Computed values

DFT (PBEsol) predicts that Cs5HBr4(110) surface (space group #139) (film thickness 10.7 Å) has an E_vac − E_VBM of 3.69 eV.
WC predicts that a (001)-oriented surface of ZrF4 (zirconium fluoride) (space group #14) (film thickness 7.7 Å) has an E_vac − E_VBM of 9.78 eV.
optB86b-vdW gives a 2D slab of MgTeMoO6 (space group #18) (2-layer stack) an E_vac − E_VBM of 8.05 eV.
DFT (r2SCAN) gives CdHg2SeTe2(100) surface (space group #44) (film thickness 4.5 Å) an E_vac − E_VBM of 5.38 eV.